Simulation summary

| compound | symmetry | system | theory | remark | result | lab value |
|---|---|---|---|---|---|---|
| a-InGaZnO (In:Ga:Zn = 3:2:1) | - | O atom (bonded to 2 In, 1 Ga and 1 Zn; 2.87 Å from the defect) at an O vacancy holding one H (charge +1; as H on metal; the missing O was bonded to 2 In, 1 Ga and 1 Zn; nearest metals In at 2.0 Å, In at 2.1 Å, Ga at 2.7 Å, Zn at 2.9 Å and Zn at 3.0 Å) | HSE06 on r²SCAN geometries | such values missed their lab check; a learned potential made the glass | ¹⁷O quadrupole coupling constant (C_Q) -2.39 MHz | - |
| C (carbon) | Fd-3m | substitutional osmium atom (Os(C)), charge +1, spin 1/2, about D2d symmetry, nucleus: C with 4 C at 1.54 to 1.56 Å, 2.97 Å from the atom with the most spin, mean of 8 alike | PBEsol on HSE06 geometries | not a gapped ground state in this method | A_iso(¹³C) -0.93 MHz; axial component b of the carbon-13 hyperfine tensor (A∥ = a + 2b) 0.38 MHz; Voronoi spin population of the atom 0.001 electrons | - |
| crystalline ZnTe (F-43m) containing 6.25 Al_Zn impurities per hundred Zn sites (1.1×10²¹ cm⁻³) | - | without spin-orbit coupling, r2SCAN+rVV10 cell size and shape kept as before doping, periodically spaced neutral dopants | r2SCAN meta-GGA | not checked against measurements | position of the L conduction-band minimum relative to E_c before doping 0.355 eV; change in L-valley energy upon doping, measured from the conduction band edge -0.016 eV | - |
| Cu(cyclo[CH2CH2CHCHCH2CHCHCH])(hfac) adsorbed on Al/Cu-terminated η2-CuAl(001) (axes b < c < a) | - | hfac: hexafluoroacetylacetonate | RPBE//rev-vdW-DF2 | the same calculation in rev-vdW-DF2 missed its lab check; close to its periodic image, so may depend on the cell's size | formation energy relative to Cu(s), CH4(g), H2O(g), HF(g) and H2(g) 20.03 eV | - |
| gaseous NbCl4(OtBu)⁺ | - | doublet, cation of: (tert-butoxo)tetrachloroniobium | ωB97X-D3(BJ) | the ion is at best metastable | highest Hirshfeld-partitioned spin population at a single Cl center 0.50; Hirshfeld spin density on the OtBu ligand 0.00 | - |
| hydroxylated α-Al2O3(0001) slab carrying 15.3 bridging OH groups per square nanometer of surface | - | Cl atom (in Cl3W; bonded to W; accepting an H bond from O; one of 3 alike) of the adsorbed product of the step O-H* + O-WCl4* → (O)2WCl3* + HCl (earlier: WCl5 binds at O-H and loses Cl as HCl), at a coverage of 0.73/nm² | PBEsol ΔSCF on r²SCAN+rVV10 geometries | not checked against measurements; the product may have lower forms; less sure, as electrons probably drifted into a level that the hole pulls down | E_B(Cl 2p3/2) − E_B(Cl 2p3/2, Cl bonded to H in HCl gas) -5.01 eV | - |
| Ni2Si (dinickel silicide) | Pnma | nickel-site rhodium (Rh(Ni)), most favorable crystallographically distinct site, rich conditions limited only by the pure elements or spontaneous vacancies, no other intermetallics or compounds included | PBEsol on r²SCAN geometries | not checked against measurements | defect formation energy of dissolved Rh, Ni-rich chemical potentials, bulk Rh reference -0.26 eV; defect formation energy of dissolved Rh, Si-rich chemical potentials, bulk Rh reference -1.19 eV | - |
| α-quartz SiO2 | P3221 | Ag on Si's site, net spin 0 μB at charge -1 and 1 μB at charge -2 | r2SCAN meta-GGA | a lower electronic state was found; such values missed their lab check | PL band width W(0 K) for electron capture by the -1 state 0.50 eV; emission bandwidth at 0 K for hole capture by a center of charge -2 0.50 eV | - |
| protonolysis reaction Ga(C2H5)2(OH)(g) + H2O(g) → Ga(C2H5)(OH)2(g) + C2H6(g) | - | - | PBE0-D3(BJ)//ωB97X-D3(BJ) | - | 298 K reaction enthalpy -78.6 kJ mol⁻¹ | - |
| polar orthorhombic (Pca21) ZrO2 with Na on 6.25% of the cation sites and compensating vacancies on 4.69% of the O sites | - | at zero stress, single quasirandom Zr30Na2O61 supercell without domain walls, tensor axes: 1 long axis, 3 along P (P = 0 in fluorite) | DFT-LDA | not checked against measurements | C11 338 GPa; C22 345 GPa; C33 357 GPa; C23 127 GPa; C13 118 GPa; C12 144 GPa | - |
| bare Rh(111) following nitrogen adsorption, 4.0 × 10¹⁴ cm⁻² N added | - | reaction NH3(g) → N(surface) + 3/2 H2(g), 0.75 nm^2 surface supercell | rev-vdW-DF2//r²SCAN+rVV10 | r2SCAN+rVV10 missed its lab check; its electronic state is in doubt; r2SCAN+rVV10's magnetism here may be an artefact | mean energy change of the reaction on going from zero to this coverage 0.45 eV | - |
| clean Ge(100)-p(2×2) buckled-dimer surface after addition of 6.3 F atoms per nm² | - | recoil ejection of GeF from the surface, COM kick to GeF along the outward normal, 3 Ge-Ge bonds to slab, group's Ge at depth 1.64 Å from topmost atom, A_cell = 1.28 nm², T = 0 K | r2SCAN meta-GGA | this method missed its lab check on differences between elements' cohesive energies | unrelaxed removal energy of neutral GeF (all atoms fixed) 4.71 eV | - |
| gaseous ReO(NH2) | - | name: amidooxorhenium | G0W0@ωB97X-D3(BJ)//ωB97X-D3(BJ) | not checked against measurements | ionisation energy of occupied level 13, counted from the highest, degenerate levels grouped 27.2 eV; ionisation energy of occupied level 14, counted from the highest, degenerate levels grouped 28.6 eV | - |
| gaseous ScCl2(NMe2) | - | name: dichloro(dimethylamido)scandium | ωB97M-V without VV10//ωB97X-D3(BJ) | - | dipole moment 3.22 D | - |
| reaction Ni(iPr-amd)2* → Ni(iPr-amd)* + iPr-amd* on Ni/Si-terminated NiSi(010) (axes b < a < c) | - | iPr-amd: N,N'-diisopropylacetamidinate | harmonic transition-state theory on r²SCAN+rVV10//rev-vdW-DF2 | the same calculation in rev-vdW-DF2 missed its lab check on barriers | log10 of the site-normalized backward rate constant in s⁻¹ at unit coverages, 300 °C -17.3; log10 of the reactive sticking coefficient at 300 °C 0.0 | - |
| *Ir(CH2CHCH2)(CO)3 → *Ir(CH2CCH2)(CO)3 + *H on NH*-precovered Ir(111), 5.6 NH* nm⁻² | - | cell cross-section 1.61 nm^2 | r²SCAN+rVV10//rev-vdW-DF2 | the same calculation in rev-vdW-DF2 missed its lab check on clean surfaces' barriers; a bond is so stretched that an adsorbate may be little more than its pieces; a ligand is bound by another atom than usual; the layer rearranges into a higher form than its reference, and a lower one may exist; an adsorbed state may be short-lived; the layer has a lower arrangement that the search missed; the search may have missed a lower arrangement of the layer | forward barrier E_a,fwd, referenced to the adsorbed reactant 0.28 eV | - |
| C adatom on Pd(100) | - | - | DFT (PBEsol) | - | adatom–Pd bond length (shortest) at the most stable site 1.98 angstrom; vertical distance above the outermost atom of the clean surface, at the minimum-energy site 0.12 angstrom; Bader charge at the lowest-energy site -0.34 e; magnitude of the Hirshfeld atomic spin population N↑ − N↓ of the adatom at the minimum-energy site 0.00 μB | - |
| dissociation of adsorbed RuF5 into RuF4* and F* on the Ru/Si-terminated (110) surface of CsCl-type RuSi at an I precoverage of 4.1 nm⁻² | - | cell cross-section 0.97 nm^2 | harmonic transition-state theory on r²SCAN+rVV10//rev-vdW-DF2 | the same calculation in rev-vdW-DF2 missed its lab check on clean surfaces' barriers; the surface itself rearranges; an adsorbed state may be short-lived; it may split as it lands; the layer rearranges into a higher form than its reference, and a lower one may exist; no saddle, as the path falls straight to the products; may be too fast, as any rise to the separated fragments isn't counted | log10 of the forward rate coefficient in s⁻¹ at 200 °C 12.2; log10 of the forward rate coefficient in s⁻¹ at 300 °C 12.3; log10 of the forward rate coefficient in s⁻¹ at 400 °C 12.4 | - |
| Mo(110), with half a layer of O in threefold hollows (2×1) | - | surface O atom (bonded to 3 Mo, and to Si of the adsorbate; 0.2 Å above the adsorbate-free surface's top heavy atom) beside reacted SiH2(NEt2)2 (split into C8H21N2Si (on O) and H (on Mo)), coverage 0.55 per nm² | PBEsol ΔSCF on r²SCAN+rVV10 geometries | its lab check passed, but had no case like this; other products may be lower | O 1s core-level binding energy relative to E_F (calibrated against one experimental peak) 531.52 eV | - |
| protonolysis reaction TaBr4Cl(g) + HCl(g) → TaBr3Cl2(g) + HBr(g) | - | - | r²SCAN-D4//ωB97X-D3(BJ) | the same calculation in ωB97M-V missed its lab check on transition metals' reaction enthalpies | 298 K reaction enthalpy -4.9 kJ mol⁻¹ | - |
| B1-phase GaN with Be occupying 12.5% and Sn occupying 12.5% of cation sites | - | no applied stress, one SQS realization with cell contents Ga36Be6Sn6N48 | HSE06 on r²SCAN+rVV10 geometries | this method missed its lab check | computed energy gap (counting any defect levels) 2.34 eV | - |
| hydrolysis of the Si-Si bond in SiF3-SiH2F (a cluster model of silicon) in aqueous solution | - | 3 additional explicit water molecules, pure water, associative mechanism | LC-ωPBE-D3(BJ)/SMD//B3LYP-D4 | this method missed its lab check; the change with temperature is unreliable | log₁₀(k_TST/s⁻¹) per bond (pure H₂O, 80 °C) -3.0; log₁₀(k_TST/s⁻¹) per bond (pure H₂O, 160 °C) -1.6 | - |
| a-In-Zn-O (cation ratio In:Zn = 1:1) | - | Zn atom (bonded to 4 O; 2.87 Å from the defect) at an O vacancy with one H 4.6 Å away (charge -1; as H on metal; the missing O was bonded to 3 In and 1 Zn; the metals nearest to the vacant site are In at 1.7 Å, In at 2.3 Å, In at 2.5 Å, In at 2.5 Å and Zn at 3.5 Å) | r2SCAN meta-GGA | not checked against measurements; a learned potential made the glass; it may ionize in a larger cell; metals trap two of the electrons, and in HSE06 such forms are almost never as stable as charge +1; without the cell's charged background, about 0.2 eV higher per unit of positive charge; with the core hole its sign may differ | Zn 1s binding energy shift without final-state effects, relative to the Zn average in the defect-free film -0.10 eV; change in the atom's initial-state Zn 1s binding energy on introducing the defect -0.07 eV | - |
| MgO(100)-supported Re_6 cluster (bare support) | - | best structure from the search, no reaction with the substrate | r²SCAN+rVV10 | this method missed its lab check | energy gain per atom on clustering of isolated adatoms (positive if clustering is favorable) 3.64 eV; E_(N−1) + E_1 − E_N (adsorbed clusters and isolated adatom) 5.70 eV; formation energy per metal atom (reference: bulk metal) 3.18 eV; per-atom atomization energy of the supported cluster, to free atoms and the bare surface 4.78 eV; binding energy relative to separate adsorbed clusters of 4 and 2 atoms (positive if bound) 6.69 eV; binding energy relative to separate adsorbed clusters of 3 and 3 atoms (positive if bound) 8.09 eV | - |
| the gas-phase insertion Nb(CH3)3Cl2 + SiCl2 → Nb(SiCl2CH3)(CH3)2Cl2 | - | - | PBE0-D3(BJ)//ωB97X-D3(BJ) | the same calculation in ωB97M-V missed its lab check on activation energies; a lower saddle may exist | activation enthalpy ΔH‡ at 298 K for the singlet pathway from isolated reactants 7.6 kJ mol⁻¹ | - |
| SiO2/4H-SiC structure with polar interfaces | - | O atom (bonded to 2 Si at 1.65 to 1.69 Å with an angle of 144°; 1.1 Å from the defect's centre; 0.4 Å into the 4H-SiC from the interface at the Si face (0001) of 4H-SiC) at a C vacancy (charge 0; 1.3 Å into the 4H-SiC from the interface at the Si face (0001) of 4H-SiC) in a stack | HSE06 ΔSCF | atoms' shifts narrowly missed their lab check; one small model of the interface; atoms move off their sites; includes this model's interface dipole | O 1s CLS vs. mean BE inside defect-free a-SiO2 -0.84 eV | - |
| gas-phase dissociation Y(OH)(OiPr)2⁺ → Y(OiPr)2⁺ + OH | - | - | ωB97M-V//ωB97X-D3(BJ) | not checked against measurements | dissociation energy at 0 K 2.08 eV | - |
| AlSb (F-43m) with Zn on 1.56% of the Al sites (2.7×10²⁰ cm⁻³) | - | periodic array of neutral dopants, at the undoped r2SCAN+rVV10 lattice, no spin-orbit coupling | TASK on r²SCAN geometries | not checked against measurements | number of free holes contributed by each dopant atom 1 | - |
| ZrSi2 (zirconium disilicide) | Cmcm | (001)-oriented surface, C49 structure, axes c < a < b, 18.3 Å slab, relaxed in the 1×1 cell, cut between atomic planes 1.83 Å apart, with Zr and Si outermost on both sides | r2SCAN meta-GGA | - | E_vac − E_F 4.39 eV | ZrSi2 (Cmcm): work function 3.95 eV |
| Y/W-codoped ZrO2 in the antipolar Pbca phase, 12.5 cation% Y and 6.25 cation% W | - | no applied stress, one SQS realization with cell contents Zr26Y4W2O64 | DFT-LDA | not checked against measurements | smallest pseudocubic lattice constant 5.012 angstrom; intermediate pseudocubic lattice parameter 5.054 angstrom; maximum pseudocubic lattice parameter 5.225 angstrom | - |
| a-In-Zn-O (cation ratio In:Zn = 1:2) | - | In atom (bonded to 5 O at 2.08 to 2.28 Å), melt-quench model no. 6, without defects | LAK on r²SCAN geometries | such values missed their lab check, which had only other elements; a learned potential made the glass | C_Q(¹¹⁵In) 289 MHz | - |
| hafnon (hafnium silicate) | - | cobalt interstitial (Co(i)) | HSE06 hybrid DFT | a lower state may be missing; less sure for a partly filled d or f shell; the host's gap may be too narrow; this method missed its lab check | acceptor level (−/0) above E_v 5.95 eV; acceptor level (−/0) below E_c 1.29 eV; double acceptor level (2−/−) above E_v 6.43 eV; double acceptor level (2−/−) below E_c 0.82 eV; triple acceptor level (3−/2−) above E_v 6.67 eV; triple acceptor level (3−/2−) below E_c 0.58 eV | - |